{"formula": "Ag1 As1 Li2 S4 (100)", "sg": "I-42m, No. 121", "case": "8.3 Å thick film", "xc": "PBEsol", "surface energy [J/m²]": 0.53}
{"formula": "O2 Sc2 Sn1 (100)", "sg": "I4/mmm, No. 139", "case": "3.6 Å thick film", "xc": "r2SCAN", "surface energy [J/m²]": 0.94}
{"formula": "H4 Ni1 Rb2 (100)", "sg": "I4/mmm, No. 139", "case": "14.6 Å thick film", "xc": "GAM", "surface energy [J/m²]": 0.24}
{"formula": "L10 PtHg (110)", "case": "8.4 Å thick film", "xc": "WC", "remark": "doubtful: it includes the strain energy of another functional's geometry", "surface energy [J/m²]": 1.69}
{"formula": "In1 Sr3 Zn1 (001)", "sg": "Cmcm, No. 63", "case": "5.6 Å thick film", "xc": "r2SCAN+D3(BJ)-ATM+SOC", "remark": "doubtful: it includes the strain energy of another functional's geometry", "surface energy [J/m²]": 0.58}
{"formula": "Ag1 Al1 Se2 (101)", "sg": "P4_2/m, No. 84", "case": "12.9 Å thick film", "xc": "HSE06", "surface energy [J/m²]": 0.32}
{"formula": "LaNbPO", "sg": "P4/nmm", "case": "(100) surface, 6.0 Å film", "xc": "HSE06", "remark": "doubtful: it includes the strain energy of another functional's geometry", "surface energy [J/m²]": 1.55}
{"formula": "Al5 P4 Sb1 (010)", "sg": "Cm, No. 8", "case": "5.9 Å thick film", "xc": "HSE06", "surface energy [J/m²]": 0.91}
{"formula": "Mg2 O3 Zn1 (100)", "sg": "Cmc2_1, No. 36", "case": "14.7 Å thick film", "xc": "HSE06", "surface energy [J/m²]": 1.44}
{"formula": "Mg2 Se5 Zn3 (100)", "sg": "I-4m2, No. 119", "case": "8.1 Å thick film", "xc": "WC", "remark": "doubtful: it includes the strain energy of another functional's geometry", "surface energy [J/m²]": 0.50}
{"formula": "Ag8 Au1 Pt2 (001)", "sg": "C2/m, No. 12", "case": "12.2 Å thick film", "xc": "HSE06", "remark": "doubtful: it includes the strain energy of another functional's geometry", "surface energy [J/m²]": 1.28}
{"formula": "Sr3PdCu", "sg": "P21/m", "case": "(100) surface, 14.1 Å film", "xc": "SevenNet-0 (machine-learned potential)", "surface energy [J/m²]": 0.31}